DFT results

| compound | symmetry | case | theory | remark | result |
|---|---|---|---|---|---|
| monoclinic ZrO2 | P21/c | Hf on Zr's site next to Si on Zr's site, charge -1, spin 1/2, about C1 symmetry, nucleus: O with 3 Zr at 2.08 to 2.18 Å, 2.69 Å from the atom with the most spin | hybrid DFT (HSE06) | - | isotropic ¹⁷O hyperfine coupling a -25.1 MHz; axial ¹⁷O hyperfine coupling b (A∥ = a + 2b) -3.50 MHz; quadrupole coupling eQVzz/h of ¹⁷O 0.90 MHz; field-gradient asymmetry η 0.49; net spin on the atom (in its Voronoi cell) 0.038 electrons; net s spin on the atom (in its PAW sphere) 0.003 electrons |
| corundum (Al2O3) | - | vacancy on the oxygen sublattice adjacent to a calcium substitutional on aluminum, charge 0, spin 1/2, about C1 symmetry, nucleus: O with 4 Al at 1.85 to 1.98 Å, 1.96 Å from the atom with the most spin | DD-PBE0 on HSE06 geometries | - | isotropic ¹⁷O hyperfine coupling a -49.1 MHz; axial ¹⁷O hyperfine coupling b (A∥ = a + 2b) -7.04 MHz; quadrupole coupling eQVzz/h of ¹⁷O 2.63 MHz; net spin on the atom (in its Voronoi cell) 0.048 electrons |
| B1 MgO | - | osmium substitutional on magnesium, charge +3, spin 3/2, about Oh symmetry, nucleus: O with 1 Os at 1.96 Å and 5 Mg at 2.17 to 2.33 Å, 1.96 Å from the atom with the most spin, mean of 6 alike | r2SCAN on HSE06 geometries | in a test radical the isotropic part was over 25% off the all-electron value | isotropic ¹⁷O hyperfine coupling a -6.75 MHz; axial ¹⁷O hyperfine coupling b (A∥ = a + 2b) 3.95 MHz |
| monoclinic HfO2 | - | copper interstitial adjacent to a magnesium substitutional on hafnium, charge 0, spin 1/2, about C1 symmetry, nucleus: O with 1 Cu at 1.95 Å and 3 Hf at 2.14 to 2.22 Å, 1.95 Å from the atom with the most spin | r2SCAN on HSE06 geometries | in a test radical the isotropic part was over 25% off the all-electron value | isotropic ¹⁷O hyperfine coupling a -44.1 MHz; axial ¹⁷O hyperfine coupling b (A∥ = a + 2b) -16.8 MHz |